Calculated properties

Formula; Symmetry; Method; Result
Ag3Tl2BiO6; C2/m; DFT (r2SCAN); "density 8.473 g/cm³; mean distance to the nearest neighbour 2.132 Å; lattice constant a 6.067 Å; lattice constant b 10.50 Å; lattice constant c 6.690 Å; β of the conventional cell 107.4 °"
Ta4NiAl; I422; DFT (r2SCAN); "density 13.78 g/cm³; mean distance to the nearest neighbour 2.608 Å; lattice constant a 6.273 Å; lattice constant c 4.957 Å; mean distance from the Ta site to its 15 nearest neighbours 3.032 Å"
ordered Mg0.2Zn0.8Te; I-4; DFT (r2SCAN); "density 5.186 g/cm³; mean distance to the nearest neighbour 2.664 Å; lattice constant a 9.775 Å; lattice constant c 6.191 Å; mean distance from Te to its 4 nearest neighbours 2.679 Å"
MnNiP4; P2/m; DFT (r2SCAN); "density 5.016 g/cm³; mean distance to the nearest neighbour 2.233 Å; lattice constant a 4.908 Å; lattice constant b 2.838 Å; lattice constant c 5.644 Å; β of the conventional cell 90.08 °"